Calculated properties

We ran harmonic transition-state theory on optB88-vdW//rev-vdW-DF2 on the elementary step *RhF<sub>6</sub> + *SiH<sub>3</sub> → *RhF<sub>5</sub> + *SiH<sub>3</sub>F on the Si-terminated RhSi(011) surface (MnP structure, b < a < c) (remark: the same calculation in rev-vdW-DF2 missed its lab check on barriers; only an estimate, as no saddle converged) and found that its log10 of the forward rate constant in s⁻¹ at 200 °C, per site at unit coverages is 4.7, its log10 of the forward rate constant in s⁻¹ at 300 °C, per site at unit coverages is 6.1, its log10 of the forward rate constant in s⁻¹ at 400 °C, per site at unit coverages is 7.1 and its log10 of the reverse rate coefficient in s⁻¹ per surface site at 300 °C, for unit coverages of the reacting species is -9.0. When cyclo[C(CCH<sub>2</sub>)CCHCHCH]_ads → cyclo[C(CCH)CCHCHCH]_ads + H_ads at the Al/Ni-terminated NiAl(110) surface is calculated with harmonic transition-state theory on optB88-vdW//rev-vdW-DF2 (remark: the same calculation in rev-vdW-DF2 missed its lab check on barriers), the 200 °C forward rate constant, log10(k/s⁻¹) is 3.8, the 300 °C forward rate constant, log10(k/s⁻¹) is 5.5, the 400 °C forward rate constant, log10(k/s⁻¹) is 6.7 and the log10 of the reverse rate coefficient in s⁻¹ per surface site at 300 °C, for unit coverages of the reacting species is 7.1. When the reaction Ru(hfac)(CO)2* → Ru(hfac)(CO)* + CO* on Ru(0001) (hfac: hexafluoroacetylacetonate) is calculated with harmonic transition-state theory on r2SCAN+rVV10//rev-vdW-DF2 (remark: the same calculation in rev-vdW-DF2 missed its lab check on barriers), the 200 °C forward rate constant, log10(k/s⁻¹) is 7.8, the 300 °C forward rate constant, log10(k/s⁻¹) is 8.7, the 400 °C forward rate constant, log10(k/s⁻¹) is 9.4 and the log10 of the reverse rate coefficient in s⁻¹ per surface site at 300 °C, for unit coverages of the reacting species is 8.6. When the reaction MoBr4* + Al* → MoBr3* + AlBr* on Mo(110) is calculated with harmonic transition-state theory on rev-vdW-DF2 (remark: this method missed its lab check on barriers; close to its periodic image, so may depend on the cell's size; a reactant or product has no intact minimum; further bonds break past the saddle), the log10 of the forward rate constant in s⁻¹ at 200 °C, per site at unit coverages is 8.5, the log10 of the forward rate constant in s⁻¹ at 300 °C, per site at unit coverages is 9.3 and the log10 of the forward rate constant in s⁻¹ at 400 °C, per site at unit coverages is 9.8. We ran harmonic transition-state theory on optB88-vdW//rev-vdW-DF2 on the decomposition of adsorbed BH<sub>2</sub>OCH(CH<sub>2</sub>N(CH<sub>3</sub>)<sub>2</sub>)(CH<sub>3</sub>) to adsorbed BHOCH(CH<sub>2</sub>N(CH<sub>3</sub>)<sub>2</sub>)(CH<sub>3</sub>) and adsorbed H over Cu(111) (remark: the same calculation in rev-vdW-DF2 missed its lab check on barriers) and found that its 200 °C forward rate constant, log10(k/s⁻¹) is 10.0, its 300 °C forward rate constant, log10(k/s⁻¹) is 10.5, its 400 °C forward rate constant, log10(k/s⁻¹) is 10.9, its log10 of the reverse rate coefficient in s⁻¹ per surface site at 300 °C, for unit coverages of the reacting species is 10.5 and its base-10 logarithm of the reactive sticking coefficient at 300 °C is -1.1. When the elementary step CCHCHCHC* + * → CHCHC* + CHC* on Al-terminated Al<sub>3</sub>Ta(110) is calculated with harmonic transition-state theory on r2SCAN+rVV10//rev-vdW-DF2 (remark: the same calculation in rev-vdW-DF2 missed its lab check on barriers), the 200 °C forward rate constant, log10(k/s⁻¹) is -4.3, the 300 °C forward rate constant, log10(k/s⁻¹) is -1.3, the 400 °C forward rate constant, log10(k/s⁻¹) is 0.9 and the log10 of the reverse rate coefficient in s⁻¹ per surface site at 300 °C, for unit coverages of the reacting species is 2.3. When decomposition of surface-bound SiI to I* and Si* on Si-terminated CoSi<sub>2</sub> (111) is calculated with harmonic transition-state theory on optB88-vdW//rev-vdW-DF2 (remark: the same calculation in rev-vdW-DF2 missed its lab check on barriers), the 200 °C forward rate constant, log10(k/s⁻¹) is 9.5, the 300 °C forward rate constant, log10(k/s⁻¹) is 10.1, the 400 °C forward rate constant, log10(k/s⁻¹) is 10.5 and the log10 of the reverse rate coefficient in s⁻¹ per surface site at 300 °C, for unit coverages of the reacting species is 8.5. We ran harmonic transition-state theory on r2SCAN+rVV10//rev-vdW-DF2 on CF<sub>2</sub>O(a) → CFO(a) + F(a) on the Ir(111) facet (remark: the same calculation in rev-vdW-DF2 missed its lab check on barriers) and found that its 200 °C forward rate constant, log10(k/s⁻¹) is 11.7, its 300 °C forward rate constant, log10(k/s⁻¹) is 11.9, its 400 °C forward rate constant, log10(k/s⁻¹) is 12.0, its log10 of the reverse rate coefficient in s⁻¹ per surface site at 300 °C, for unit coverages of the reacting species is 5.7 and its base-10 logarithm of the reactive sticking coefficient at 300 °C is -0.1. We ran harmonic transition-state theory on RPBE//rev-vdW-DF2 on the reaction Co(CH3NC(CH3)NCH2)(Me-amd)* → Co(Me-amd)* + CH3NC(CH3)NCH2* on Co(0001) (Me-amd: N,N'-dimethylacetamidinate) and found that its 200 °C forward rate constant, log10(k/s⁻¹) is 6.8, its 300 °C forward rate constant, log10(k/s⁻¹) is 8.1, its 400 °C forward rate constant, log10(k/s⁻¹) is 9.0 and its log10 of the reverse rate coefficient in s⁻¹ per surface site at 300 °C, for unit coverages of the reacting species is -1.6. We ran harmonic transition-state theory on rev-vdW-DF2 on the reaction Mo(N(CH3)2)4* → Mo(N(CH3)2)3* + N(CH3)2* on Si-terminated tetragonal MoSi2(112) (remark: this method missed its lab check on barriers; the path may rise further; the barrier may be too low, as DFT didn't follow the whole path; only an estimate, as no saddle converged) and found that its 200 °C forward rate constant, log10(k/s⁻¹) is 7.9, its 300 °C forward rate constant, log10(k/s⁻¹) is 8.7, its 400 °C forward rate constant, log10(k/s⁻¹) is 9.2, its log10 of the reverse rate coefficient in s⁻¹ per surface site at 300 °C, for unit coverages of the reacting species is -22.7 and its base-10 logarithm of the reactive sticking coefficient at 300 °C is 0.0. When the formation of Ti(CH<sub>3</sub>CH(CH<sub>2</sub>)CH<sub>3</sub>)F<sub>3</sub>* and Al(CH<sub>3</sub>CH(CH<sub>2</sub>)CH<sub>3</sub>)2F* from TiF<sub>3</sub>* and Al(CH<sub>3</sub>CH(CH<sub>2</sub>)CH<sub>3</sub>)3F* on the Al-terminated (110) facet of Al<sub>3</sub>Ti is calculated with harmonic transition-state theory on r2SCAN+rVV10//rev-vdW-DF2 (remark: the same calculation in rev-vdW-DF2 missed its lab check on barriers; may include the slab's own magnetism; the barrier may be too low, as DFT didn't follow the whole path), the log10 of the forward rate constant in s⁻¹ at 200 °C, per site at unit coverages is 7.7, the log10 of the forward rate constant in s⁻¹ at 300 °C, per site at unit coverages is 8.5 and the log10 of the forward rate constant in s⁻¹ at 400 °C, per site at unit coverages is 9.1. We ran harmonic transition-state theory on RPBE//rev-vdW-DF2 on the elementary step CH<sub>2</sub>CHC(O)CHCHCHC* + O* → CH<sub>2</sub>CHC(O)CHCCHC* + OH* on Ni(111) (remark: close to its periodic image, so may depend on the cell's size) and found that its log10 of the forward rate constant in s⁻¹ at 200 °C, per site at unit coverages is -1.7, its log10 of the forward rate constant in s⁻¹ at 300 °C, per site at unit coverages is 0.9 and its log10 of the forward rate constant in s⁻¹ at 400 °C, per site at unit coverages is 2.8. We ran harmonic transition-state theory on rev-vdW-DF2 on the reaction CH3CH(CH3)NH* → CH3CH(CH3)N* + H* on Si-terminated NiSi2(111) (remark: this method missed its lab check on barriers) and found that its 200 °C forward rate constant, log10(k/s⁻¹) is -3.7, its 300 °C forward rate constant, log10(k/s⁻¹) is -0.9, its 400 °C forward rate constant, log10(k/s⁻¹) is 1.1 and its log10 of the reverse rate coefficient in s⁻¹ per surface site at 300 °C, for unit coverages of the reacting species is 7.5. We ran harmonic transition-state theory on RPBE//rev-vdW-DF2 on cyclo[CCCHCHCH]* → CCHCHCHC* on Rh(211) and found that its 200 °C forward rate constant, log10(k/s⁻¹) is 9.9, its 300 °C forward rate constant, log10(k/s⁻¹) is 10.5, its 400 °C forward rate constant, log10(k/s⁻¹) is 10.9 and its log10(k<sub>rev</sub>/s⁻¹) at 300 °C is 1.0. We ran harmonic transition-state theory on RPBE//rev-vdW-DF2 on the reaction ScCp2Cl* + H* → ScCp2* + HCl* on Al/Sc-terminated Al3Sc(111) (remark: probably too high; no saddle, and the path may rise further) and found that its log10 of the forward rate constant in s⁻¹ at 200 °C, per site at unit coverages is -8.4, its log10 of the forward rate constant in s⁻¹ at 300 °C, per site at unit coverages is -4.4, its log10 of the forward rate constant in s⁻¹ at 400 °C, per site at unit coverages is -1.6 and its log10 of the reverse rate coefficient in s⁻¹ per surface site at 300 °C, for unit coverages of the reacting species is 11.9. When the reaction Ti(N(CH3)2)2(NH2)(Cp)* → Ti(N(CH3)2)2(Cp)* + NH2* on N/Ti-terminated TiN(100) is calculated with harmonic transition-state theory on rev-vdW-DF2 (remark: this method missed its lab check on barriers), the 200 °C forward rate constant, log10(k/s⁻¹) is 2.1, the 300 °C forward rate constant, log10(k/s⁻¹) is 3.9, the 400 °C forward rate constant, log10(k/s⁻¹) is 5.2 and the log10 of the reverse rate coefficient in s⁻¹ per surface site at 300 °C, for unit coverages of the reacting species is 3.3. We ran harmonic transition-state theory on rev-vdW-DF2 on the reaction CHNH* → CH* + NH* on Si-terminated Mo3Si(110) (remark: this method missed its lab check on barriers) and found that its 200 °C forward rate constant, log10(k/s⁻¹) is 3.9, its 300 °C forward rate constant, log10(k/s⁻¹) is 5.5, its 400 °C forward rate constant, log10(k/s⁻¹) is 6.7 and its log10 of the reverse rate coefficient in s⁻¹ per surface site at 300 °C, for unit coverages of the reacting species is 1.7. We ran harmonic transition-state theory on rev-vdW-DF2 on *CH<sub>3</sub>N(CH<sub>2</sub>)CH<sub>3</sub> → *CH<sub>3</sub>N(CH)CH<sub>3</sub> + *H on the Al/Rh-terminated RhAl(110) facet (remark: this method missed its lab check on barriers) and found that its 200 °C forward rate constant, log10(k/s⁻¹) is 7.1, its 300 °C forward rate constant, log10(k/s⁻¹) is 8.1, its 400 °C forward rate constant, log10(k/s⁻¹) is 8.8 and its log10 of the reverse rate coefficient in s⁻¹ per surface site at 300 °C, for unit coverages of the reacting species is 6.7. We ran harmonic transition-state theory on optB88-vdW//rev-vdW-DF2 on SiCl(CH<sub>3</sub>)<sub>3</sub>(a) → Si(CH<sub>3</sub>)<sub>3</sub>(a) + Cl(a) on the W(110) facet (remark: the same calculation in rev-vdW-DF2 missed its lab check on barriers) and found that its 200 °C forward rate constant, log10(k/s⁻¹) is 6.9, its 300 °C forward rate constant, log10(k/s⁻¹) is 7.8, its 400 °C forward rate constant, log10(k/s⁻¹) is 8.5, its log10 of the reverse rate coefficient in s⁻¹ per surface site at 300 °C, for unit coverages of the reacting species is -1.9 and its base-10 logarithm of the reactive sticking coefficient at 300 °C is -2.0. When the reaction Ti(CH3CH(CH3)O)2* → Ti(CH3CH(CH3)O)* + CH3CH(CH3)O* on Al-terminated γ-TiAl(110) is calculated with harmonic transition-state theory on rev-vdW-DF2 (remark: this method missed its lab check on barriers), the 200 °C forward rate constant, log10(k/s⁻¹) is -0.3, the 300 °C forward rate constant, log10(k/s⁻¹) is 2.1, the 400 °C forward rate constant, log10(k/s⁻¹) is 3.7 and the log10 of the reverse rate coefficient in s⁻¹ per surface site at 300 °C, for unit coverages of the reacting species is 8.8. We ran harmonic transition-state theory on optB88-vdW//rev-vdW-DF2 on the elementary step NH<sub>3</sub>(ads) + O(ads) → NH<sub>2</sub>(ads) + OH(ads) on the Si-terminated (10-12) surface of TaSi<sub>2</sub> (remark: the same calculation in rev-vdW-DF2 missed its lab check on barriers; the surface itself rearranges; the barrier may be too low, as DFT didn't follow the whole path) and found that its log10 of the forward rate constant in s⁻¹ at 200 °C, per site at unit coverages is 4.4, its log10 of the forward rate constant in s⁻¹ at 300 °C, per site at unit coverages is 5.8 and its log10 of the forward rate constant in s⁻¹ at 400 °C, per site at unit coverages is 6.8.